Calculated properties

intermetallic La6InSn (P4/mmm) / r2SCAN (remark: metallic, and in good metals electrons carry most of the heat) / bulk-to-shear modulus ratio: 1.60 / longitudinal acoustic velocity: 3.24 km s⁻¹ / transverse sound velocity: 1.89 km s⁻¹ / average elastic wave velocity vm: 2.10 km s⁻¹ / ΘD: 196 K / minimum lattice thermal conductivity κ_min: 0.38 W m-1 K-1
MgPtIn (P-62m) / r2SCAN (remark: metallic, and in good metals electrons carry most of the heat) / bulk-to-shear modulus ratio: 3.48 / longitudinal acoustic velocity: 3.58 km s⁻¹ / transverse sound velocity: 1.63 km s⁻¹ / average elastic wave velocity vm: 1.84 km s⁻¹ / ΘD: 205 K / minimum lattice thermal conductivity κ_min: 0.53 W m-1 K-1
lanthanum gallium antimonide (LaGa2Sb) (P4/mmm) / r2SCAN (remark: metallic, and in good metals electrons carry most of the heat) / bulk-to-shear modulus ratio: 1.58 / longitudinal acoustic velocity: 4.00 km s⁻¹ / transverse sound velocity: 2.34 km s⁻¹ / average elastic wave velocity vm: 2.60 km s⁻¹ / ΘD: 267 K / minimum lattice thermal conductivity κ_min: 0.58 W m-1 K-1
intermetallic Nb3VMn4 (P4/mmm) / r2SCAN (remark: metallic, and in good metals electrons carry most of the heat) / bulk-to-shear modulus ratio: 1.94 / longitudinal acoustic velocity: 5.55 km s⁻¹ / transverse sound velocity: 3.07 km s⁻¹ / average elastic wave velocity vm: 3.42 km s⁻¹ / ΘD: 419 K / minimum lattice thermal conductivity κ_min: 1.1 W m-1 K-1
sodium zinc sulfide (Na2ZnS2) (Ibam) / r2SCAN / bulk-to-shear modulus ratio: 2.25 / longitudinal acoustic velocity: 4.51 km s⁻¹ / transverse sound velocity: 2.38 km s⁻¹ / average elastic wave velocity vm: 2.66 km s⁻¹ / ΘD: 288 K / minimum lattice thermal conductivity κ_min: 0.68 W m-1 K-1
intermetallic CoNi3Pt (P21/m) / r2SCAN (remark: metallic, and in good metals electrons carry most of the heat) / bulk-to-shear modulus ratio: 3.55 / longitudinal acoustic velocity: 4.98 km s⁻¹ / transverse sound velocity: 2.25 km s⁻¹ / average elastic wave velocity vm: 2.54 km s⁻¹ / ΘD: 333 K / minimum lattice thermal conductivity κ_min: 1.0 W m-1 K-1
barium cobalt arsenide (BaCo4As12) (Im-3) / r2SCAN (remark: metallic, and in good metals electrons carry most of the heat) / bulk-to-shear modulus ratio: 1.38 / longitudinal acoustic velocity: 5.52 km s⁻¹ / transverse sound velocity: 3.35 km s⁻¹ / average elastic wave velocity vm: 3.70 km s⁻¹ / ΘD: 426 K / minimum lattice thermal conductivity κ_min: 1.0 W m-1 K-1
platinum tin telluride (PtSnTe4) (P2/m) / r2SCAN+rVV10 (remark: metallic, and in good metals electrons carry most of the heat) / bulk-to-shear modulus ratio: 1.98 / longitudinal acoustic velocity: 2.86 km s⁻¹ / transverse sound velocity: 1.57 km s⁻¹ / average elastic wave velocity vm: 1.75 km s⁻¹ / ΘD: 171 K / minimum lattice thermal conductivity κ_min: 0.36 W m-1 K-1
MnRuIrSi (F-43m) / r2SCAN (remark: metallic, and in good metals electrons carry most of the heat) / bulk-to-shear modulus ratio: 2.15 / longitudinal acoustic velocity: 5.94 km s⁻¹ / transverse sound velocity: 3.19 km s⁻¹ / average elastic wave velocity vm: 3.56 km s⁻¹ / ΘD: 450 K / minimum lattice thermal conductivity κ_min: 1.2 W m-1 K-1
Ga2Hf5N3 (R-3m) / r2SCAN (remark: metallic, and in good metals electrons carry most of the heat) / bulk-to-shear modulus ratio: 1.53 / longitudinal acoustic velocity: 5.34 km s⁻¹ / transverse sound velocity: 3.16 km s⁻¹ / average elastic wave velocity vm: 3.50 km s⁻¹ / ΘD: 426 K / minimum lattice thermal conductivity κ_min: 1.1 W m-1 K-1
SmIrIn (P-62m) / r2SCAN (remark: metallic, and in good metals electrons carry most of the heat) / bulk-to-shear modulus ratio: 3.07 / longitudinal acoustic velocity: 3.78 km s⁻¹ / transverse sound velocity: 1.80 km s⁻¹ / average elastic wave velocity vm: 2.03 km s⁻¹ / ΘD: 216 K / minimum lattice thermal conductivity κ_min: 0.52 W m-1 K-1
intermetallic Ba12Au6In (Im-3) / r2SCAN (remark: metallic, and in good metals electrons carry most of the heat) / bulk-to-shear modulus ratio: 2.10 / longitudinal acoustic velocity: 2.05 km s⁻¹ / transverse sound velocity: 1.10 km s⁻¹ / average elastic wave velocity vm: 1.23 km s⁻¹ / ΘD: 106 K / minimum lattice thermal conductivity κ_min: 0.20 W m-1 K-1